| formula | case | theory | remark | In 1s XPS binding energy shift (initial-state approximation) referenced to the mean of all In sites in the defect-free film [eV] | initial-state In 1s core-level binding energy shift relative to the same atom in the defect-free structure [eV] |
|---|---|---|---|---|---|
| amorphous InGaZnO4 (cooled at 3 K/ps) | In atom (bonded to 5 O; 2.48 Å from the defect) at interstitial H (charge +1; as a hydroxyl; nearest metals Zn at 2.4 Å, Zn at 2.4 Å, In at 2.5 Å, Ga at 2.6 Å and Ga at 2.9 Å) | DFT-r2SCAN | not checked against measurements; a learned potential made the glass; includes a lasting rearrangement of the glass; without the cell's charged background, about 0.2 eV higher per unit of positive charge; with the core hole its sign may differ | 0.14 | 0.16 |